## tetragonal ZnFeMn6N2 (P4/mmm, #123)
DFT (r2SCAN) results
density: 6.55 g/cm³
energy above competing phases: 41 meV/atom
cohesive energy: 3.81 eV/atom
states at Fermi level: 0.41 per eV per atom